## monolayer WS2 on WSi2(110)
r2SCAN+rVV10 results
work per unit area to rigidly separate the interface: 0.618 J/m²
interlayer spacing at the contact: 2.86 Å
work function Φ of the contact: 4.34 eV
vacuum-level shift ΔE_vac upon sheet adsorption: 0.0285 eV